r²SCAN+rVV10 on rescaled PBEsol geometries predicts that the step along [010] on the (100) surface of TiN [Fm-3m] (unreconstructed, one layer high, from the vicinal (201) surface with terraces 4.2 Å wide) (remark: this method missed its lab check) has a step formation energy per period of 1225 meV and a step formation energy per length of 289.4 meV/Å.
transition-state theory on optB88-vdW//r²SCAN+rVV10 gives the reaction OH* + Hhfac → hfac* + H2O (Hhfac = hexafluoroacetylacetone (enol)) on SiOCH model surface of methylated a-SiO₂ (2.8 Si-CH₃/nm², 1.4 OH/nm²) (in-plane cell area 1.45 nm², pressure of the gas 10 Pa) (remark: r2SCAN+rVV10 missed its lab check on sticking probabilities; one patch of a glass that a learned potential made; the slab may have a lower form) a Arrhenius activation energy of the reaction from the adsorbed state (250 °C) of 1.18 eV, a log10 of the rate constant of the reaction from the adsorbed state in s⁻¹ (250 °C) of 1.3, a log10 of the reverse rate constant in s⁻¹ (250 °C) of 6.8 and a log10 of the reaction probability per collision (250 °C) of -8.1.
r2SCAN predicts that C trapped at a vacancy in Cu [Fm-3m] (C next to 5 Cu) (remark: not checked against measurements) has a binding energy of interstitial C to the vacancy (positive if they attract, without zero-point energy) of 0.16 eV and a binding energy of interstitial C to the vacancy (positive if they attract, with zero-point energy) of 0.18 eV.
LDA on r²SCAN+rVV10 geometries predicts that a vacuum-separated Hf₀.₅Zr₀.₅O₂ (001) slab containing 2 cation layers and constructed from the monoclinic structure (space group P21/c) (alternating Hf/Zr layers, 2 substitution(s) of 2 F for one O per 27 Å² cell on each side) (remark: not checked against measurements) has a surface energy (mean of both faces, relative to the crystal and free HF and H2O at 0 K) of -1.0 J/m2, an energy relative to the bulk monoclinic (P21/c) phase and free HF and H2O at 0 K of -861.8 meV per cation, an energy of the crystal that it was cut from relative to the bulk monoclinic (P21/c) phase of 0.3 meV per cation, an energy change from the bare film (per O replaced by 2 F, taking up HF and giving off H2O, negative if favorable) of -2.582 eV and a magnitude of the difference between its faces' vacuum levels of 0.10 eV.
r²SCAN-D4/SMD//B3LYP-D4 gives the aqueous cleavage of the Si-N bond of Si(OSiH3)(NH2)2-NHSiH3 (a cluster model of silicon oxynitride) by HF2⁻ (3 further explicit waters, etchant at 1 mol/L, associative path) (remark: this method missed its lab check; in ωB97M-V/SMD it lies below a neighboring minimum, so is no barrier from that side) a Gibbs energy of the second transition state relative to the separated reactants (H transfer, 25 °C) of 29.0 kJ/mol and a Gibbs energy of the third transition state relative to the separated reactants (H transfer, 25 °C) of 32.2 kJ/mol.
scalar-relativistic PBE0 gives an isolated pair of neutral Zn and Au atoms (lowest electronic state found, relative to the separate atoms) (remark: not checked against measurements) an interaction energy (0.35 Å apart) of 8243.3 eV, an interaction energy (0.4 Å apart) of 5624.0 eV, an interaction energy (0.45 Å apart) of 3968.6 eV, an interaction energy (0.5 Å apart) of 2853.3 eV, an interaction energy (0.6 Å apart) of 1498.8 eV and an interaction energy (0.7 Å apart) of 827.0 eV.
r²SCAN+rVV10 gives the reaction O-H* + Hf(OiPr)4 → O-Hf(OiPr)3* + iPrOH (first ligand exchange) on hydroxylated monoclinic HfO2(-111), with 2.3 terminal OH and 2.3 bridging OH per nm² (1.31 nm² cell) a zero-point correction to the activation barrier (from the adsorbed state) of -0.10 eV, a zero-point correction to the transition-state energy (relative to the separated reactants) of -0.08 eV, a zero-point correction to the adsorption energy before reaction of 0.02 eV and a zero-point correction to the reaction energy (from the separated reactants to the separated products) of 0.03 eV.
r²SCAN+rVV10 predicts that La-doped wurtzite AlN with La on 33.3% of cation sites ((0001) film, -1% biaxial strain, one Al₃₂La₁₆N₄₈ SQS) has an effective coordination number of Al of 3.9, a mean bond length of Al of 1.924 Å, an effective coordination number of La of 4.0, a mean bond length of La of 2.367 Å, an effective coordination number of N of 3.0 and a mean bond length of N of 1.948 Å.
ωB97M-V/SMD//B3LYP-D4 gives Ge–Ge scission by H₃PO₄ in aqueous media (germanium modeled as the GeH₂(GeH₃)–GeH₃ cluster) (3 additional explicit water molecules, 1 M etchant, direct pathway without adduct formation) (remark: this method missed its lab check; in ωB97M-V/SMD it lies below a neighboring minimum, so is no barrier from that side) a Gibbs energy of the second transition state relative to the separated reactants (H transfer, 25 °C) of 152.6 kJ/mol.
DD-RSH-CAM gives Al at the Ti position in tetragonal lead titanate (remark: this charge state isn't settled) a distance from the Al atom to its nearest neighbour, O (charge +1) of 1.81 Å, a displacement of the Al atom from the lattice site (charge +1) of 0.15 Å, a distance from the Al atom to its nearest neighbour, O (charge 0) of 1.83 Å, a displacement of the Al atom from the lattice site (charge 0) of 0.15 Å, a distance from the Al atom to its nearest neighbour, O (charge -1) of 1.76 Å and a displacement of the Al atom from the lattice site (charge -1) of 0.08 Å.
RPBE on rescaled rev-vdW-DF2 geometries gives Ag in place of one Si atom 3.0 Å below the Co/Si-terminated CoSi(100) surface (remark: the same calculation in rev-vdW-DF2 missed its lab check on pure metals) a segregation energy (from the like site 4.4 Å deep, negative if this site is favored) of -0.04 eV.
LAK + Landauer transport predicts that P substituting for Al at the (101)[010] symmetric tilt grain boundary in θ-CuAl2 (4.34 solute atoms per nm²) (remark: the same calculation in r2SCAN missed its lab check on pure metals' clean boundaries; a lower structure of the clean boundary exists; may not be converged) has a specific resistance added to the clean boundary's of 0.525 fΩ m², a specific resistance of 1.20 fΩ m², a mean electron reflection probability of 53.5 % and a Landauer conductance per area of 0.4453 ×10¹⁵ S/m².